{"compound": "beta-TeO2", "space_group": "Pbca", "system": "+0.8% uniaxial strain along [001]", "method": "rev-vdW-DF2", "strain energy [meV atom⁻¹]": 0.034, "axial stress under uniaxial loading (tensile positive) [GPa]": 0.224}
{"compound": "HfNTi₄", "space_group": "C2/c, monoclinic", "system": "(010)-plane biaxial strain: +3.6%", "method": "PET-MAD-S 1.6 (machine-learned potential)", "strain energy [meV atom⁻¹]": 28.04, "mean biaxial stress (tension positive) [GPa]": 7.515}
{"compound": "Cd2Hg3S5", "space_group": "R3m", "system": "-1.2% uniaxial strain along [1-100]", "method": "DFT (r2SCAN)", "strain energy [meV atom⁻¹]": 0.555, "axial stress under uniaxial loading (tensile positive) [GPa]": -0.520}
{"compound": "Co₅Cu", "space_group": "P2/m, monoclinic", "system": "(010)-plane biaxial strain: +3%", "method": "DFT (PBEsol)", "remark": "doubtful", "strain energy [meV atom⁻¹]": 22.92}
{"compound": "Hg5SSeTe3", "space_group": "R3m", "system": "+1.6% biaxial strain in the (0001) plane", "method": "DFT (r2SCAN)", "strain energy [meV atom⁻¹]": 3.724, "mean biaxial stress (tension positive) [GPa]": 1.145}
{"compound": "Al₄AsBi₅Ga₂", "space_group": "P3m1, trigonal", "system": "(11-20)-plane biaxial strain: -1%", "method": "MACE-MPA-0 (machine-learned potential)", "strain energy [meV atom⁻¹]": 1.505, "mean biaxial stress (tension positive) [GPa]": -0.775}
{"compound": "HI₂Lu", "space_group": "P6₃/mmc, hexagonal", "system": "ε = +1.6% along [11-20], all other strain components zero", "method": "rev-vdW-DF2", "strain energy [meV atom⁻¹]": 1.605, "axial stress under uniaxial loading (tensile positive) [GPa]": 1.313}
{"compound": "Sn2Ge5Te7", "space_group": "R-3m", "system": "+2% uniaxial strain along [0001]", "method": "DFT (PBEsol)", "strain energy [meV atom⁻¹]": 1.877, "axial stress under uniaxial loading (tensile positive) [GPa]": 1.098}
{"compound": "rhombohedral CuLaO₃", "system": "ε_biax = +1% in the (0001) plane, all other strains zero", "method": "MACE-MPA-0 (machine-learned potential)", "strain energy [meV atom⁻¹]": 2.658, "mean biaxial stress (tension positive) [GPa]": 3.527}
{"compound": "BeCaO₂", "space_group": "I-42d, tetragonal", "system": "(001)-plane biaxial strain: +0.5%", "method": "vdW-DF3-opt1", "strain energy [meV atom⁻¹]": 0.373, "mean biaxial stress (tension positive) [GPa]": 1.336}
{"compound": "Ba₂SnTe₃", "space_group": "C2/c, monoclinic", "system": "(001)-plane biaxial strain: -1.5%", "method": "MACE-MPA-0 (machine-learned potential)", "strain energy [meV atom⁻¹]": 3.283, "mean biaxial stress (tension positive) [GPa]": -0.872}
{"compound": "N₂TiV", "space_group": "C2/m, monoclinic", "system": "+1.5% axial strain in the [001] direction", "method": "GFN1-xTB (tight binding)", "strain energy [meV atom⁻¹]": 0.790, "axial stress under uniaxial loading (tensile positive) [GPa]": 2.400}
{"compound": "BaNb₂O₆", "space_group": "Pmma, orthorhombic", "system": "ε_biax = +2.4% in the (001) plane, all other strains zero", "method": "DFT (PBEsol)", "strain energy [meV atom⁻¹]": 17.01, "mean biaxial stress (tension positive) [GPa]": 7.883}
{"compound": "Ga₂InSe₄", "space_group": "P-42m, tetragonal", "system": "ε_biax = +2.4% in the (100) plane, all other strains zero", "method": "DFT (PBEsol)", "remark": "doubtful", "strain energy [meV atom⁻¹]": 5.160}
{"compound": "CSnY₂", "space_group": "P6₃/mmc, hexagonal", "system": "ε = -3.6% along [11-20], all other strain components zero", "method": "PET-OMat-S (machine-learned potential)", "strain energy [meV atom⁻¹]": 13.96, "axial stress under uniaxial loading (tensile positive) [GPa]": -5.600}
{"compound": "Pb₃SSeTe", "space_group": "C2/m, monoclinic", "system": "(100)-plane biaxial strain: +1.2%", "method": "r2SCAN+rVV10", "strain energy [meV atom⁻¹]": 1.734, "mean biaxial stress (tension positive) [GPa]": 0.770}
{"compound": "LaAgSeSO8", "space_group": "P3m1", "system": "+2.4% biaxial strain in the (0001) plane, other dimensions held", "method": "DFT (PBEsol)", "strain energy [meV atom⁻¹]": 6.690, "mean biaxial stress (tension positive) [GPa]": 2.912}
{"compound": "Cu₄Sc₃", "space_group": "I4/mmm, tetragonal", "system": "ε_biax = +1.6% in the (001) plane, all other strains zero", "method": "SevenNet-0 (machine-learned potential)", "strain energy [meV atom⁻¹]": 5.474, "mean biaxial stress (tension positive) [GPa]": 3.205}
{"compound": "Hf₃PtS₂Se₆", "space_group": "P2/m, monoclinic", "system": "-1% axial strain in the [010] direction", "method": "rev-vdW-DF2", "strain energy [meV atom⁻¹]": 0.983, "axial stress under uniaxial loading (tensile positive) [GPa]": -1.295}
{"compound": "Ir₆NiRu", "space_group": "Cmmm, orthorhombic", "system": "(001)-plane biaxial strain: +1.2%", "method": "DFT (PBEsol)", "strain energy [meV atom⁻¹]": 8.777, "mean biaxial stress (tension positive) [GPa]": 8.642}
{"compound": "As₄Ca₂Ir₃", "space_group": "P4mm, tetragonal", "system": "ε = +1.5% along [001], all other strain components zero", "method": "TM", "strain energy [meV atom⁻¹]": 1.796, "axial stress under uniaxial loading (tensile positive) [GPa]": 2.110}
{"compound": "Ag₂GeSTe₂", "space_group": "Cmc2₁, orthorhombic", "system": "-1.6% axial strain in the [100] direction", "method": "DFT (PBEsol)", "strain energy [meV atom⁻¹]": 0.769, "axial stress under uniaxial loading (tensile positive) [GPa]": -0.569}
{"compound": "Ni₇V", "space_group": "Fm-3m, cubic", "system": "(001)-plane biaxial strain: +1%", "method": "MEAM (force field)", "strain energy [meV atom⁻¹]": 1.794, "mean biaxial stress (tension positive) [GPa]": 2.519}
{"compound": "AgAl₄CoRu₃", "space_group": "Fmm2, orthorhombic", "system": "ε_biax = +3.6% in the (001) plane, all other strains zero", "method": "SevenNet-l3i5 (machine-learned potential)", "strain energy [meV atom⁻¹]": 39.72, "mean biaxial stress (tension positive) [GPa]": 11.33}